With r2SCAN, we obtain for the (010) surface of FePd6Au5 [Cmmm] (11.9 Å film) a total magnetic moment per atom of 0.39 μB/atom.
Calculations on carbon at the nitrogen position in In1 Mg1 N1 Sc2 [P4/mmm, #123] (sublattice concentration 1/8) with r2SCAN yield a lattice parameter a of 4.460 Å, a unit-cell parameter c of 4.364 Å, a mean dopant–neighbour distance over the 6 closest atoms of 2.218 Å and a change in cell volume per atom of 0.830 %.